Calculated properties

Calculations on acidic Si–O hydrolysis (cluster: SiH(GeH3)2-OH, model for: SiGe, etchant: aq. H3O⁺) (3 further explicit waters, etchant at 1 mol/L, associative path) with ωB97M-V/C-PCM//B3LYP-D4 (remark: this method missed its lab check; a structure keeps a stray imaginary mode; probably too high, as the hydronium must stay beside the bond) yield a ΔG of the product complex vs. separated reactants (25 °C) of 38.2 kJ mol⁻¹.
Calculations on an O atom (bonded to 2 In and 1 Zn at 2.01 to 2.10 Å) in indium zinc oxide (amorphous, 2 In per 1 Zn) (defect-free, quenched sample 4) with HSE06 on r2SCAN geometries (remark: such values missed their lab check; a learned potential made the glass) yield a ¹⁷O NMR quadrupolar coupling parameter C_Q of 5.45 MHz.
With transition-state theory on HSE06-D3(BJ)//r2SCAN+rVV10, we obtain for the reaction B-O-H* + ZnEt2 → B-O-ZnEt* + C2H6 (next cycle's ligand exchange; following O-H* + BCl3 → O-BCl2* + HCl and then O-BCl2* + H2O → O-BCl(OH)* + HCl and then O-BCl(OH)* + H2O → O-B(OH)2* + HCl; the grafted B is bonded to one O of the surface) on α-cristobalite SiO2(101) with 4.9 single silanols per nm² (1.63 nm² cell) (remark: r2SCAN+rVV10 missed its lab check on barriers) a log10 of the rate constant (s⁻¹) for reaction from the adsorbed state at 300 °C of 6.8 and a log10 of the rate constant (s⁻¹) for reaction from the adsorbed state at 400 °C of 7.6.
With a mean-field microkinetic model on optB88-vdW//rev-vdW-DF2 (worse than guessing on published processes), we obtain for thermal ALD of Ni2Al3 on Al-terminated Ni2Al3(10-11) from Ni(dmap)2, then AlH(CH3)2 (doses: 10 Pa for 2 s then 100 Pa for 10 s, with 5 s purges, dmap: 1-dimethylamino-2-propoxide) (remark: this model missed its lab check; growth from the precursor alone may be false; the precursor already loosens a ligand as it lands; the model has no sink for the precursor's carbon, so any that stays limits growth; saturation is unsure, as dense layers rebuild the surface; the cycles deposit an excess of the co-reactant's metal, with solid C favoured; the co-reactant alone keeps depositing its own metal; the precursor alone deposits more if its residues can form a compound) a net per-cycle Al growth at 400 °C of 760 atoms/nm² and a net per-cycle Ni growth at 400 °C of 0.00 atoms/nm².
Calculations on a rocksalt MgO/ZnO (110) superlattice (1 and 1 cation planes in turn, stress-free, space group P4/mmm, pseudocubic axes a ≤ b) with LDA (remark: the same calculation in r2SCAN+rVV10 missed its lab check) yield a soft phonon frequency for polarization along a of 189 1/cm, a soft-mode frequency ω_s in the b direction of 189 1/cm, a soft-mode frequency along the c axis of 259 1/cm, a soft-mode fraction of the ionic dielectric constant along a of 0.19, a soft-mode share of the b-axis lattice permittivity of 0.19 and a proportion of the ionic dielectric response along c arising from the soft phonon of 0.52.
With r2SCAN, we obtain for an O atom (bonded to 3 In at 2.03 to 2.09 Å) in amorphous In-Zn oxide (In:Zn = 5:1) (defect-free, quenched sample 7) (remark: such values missed their lab check; a learned potential made the glass) a ¹⁷O NMR quadrupolar coupling parameter C_Q of 5.21 MHz and an asymmetry η_Q of the quadrupole coupling tensor of 0.39.
With B2GP-PLYP-D3(BJ)//ωB97X-D3(BJ), we obtain for the gas-phase dissociation PdCl2(tmeda) → PdCl2 + tmeda (tmeda: tetramethylethylenediamine) (remark: not checked against measurements) a dissociation energy at 0 K of 3.59 eV.
Calculations on the etch step Cl2(g) → Cl (held as an anion, near the surface but with no covalent bond to it) + Cl (on the site's neighbour Ge and the site's own Si), with the surface's Ge-Si (the named bond) parted (the first reaction of Cl2 near the Si-Ge dimer bond of (*Ge)2(*GeCl)SiCl) on Si0.5Ge0.5(100)-(2×1):Cl (one Cl per dimer atom) (near the site: one Ge that starts bonded to Cl at 2.16, Si at 2.40, Si at 2.41 and Si at 2.46 Å, 1.22 nm² cell) with r2SCAN+rVV10 (remark: one random arrangement of the alloy) yield a transition-state shift in the cell's outward dipole moment, referenced to the surface before the step of -0.06 e Å, a Hirshfeld partial charge on the reacting germanium in the transition state of 0.11 e and a shift in the cell's outward dipole moment in the adsorbed-product state, referenced to the surface before the step of -0.64 e Å.